First-principles data

Compound, Symmetry, Method, Result
K2Li4Ac2BiSb3, Cm, r²SCAN, enthalpy of formation -0.96 eV atom⁻¹
Pb4Nb2O9, P63/m, LC-ωPBE, computed direct band gap 8.682 eV